Computed values

MoS3TaTe [P2/m] was studied in r²SCAN+rVV10, where its average DOS within approximately ±0.4 eV of the Fermi level equals 0.451 states/eV per atom. A substitutional W impurity at the Ta site in Al3CoTa2 [R-3m] (1 in 8) was studied in r²SCAN+SOC, where its average DOS within approximately ±0.4 eV of the Fermi level equals 0.664 states/eV per atom. HfS6SnZr [R3] was studied in HSE06+D3, where its volume equals 23.4 Å3/atom. The neutral Sc self-interstitial in MgMoO6Sc2 [R3] (40-atom cell) was studied in TM, where its total magnetization of the cell equals 9.001 Bohr magnetons and its maximum spin magnetic moment on a single atom equals 2.085 Bohr magnetons.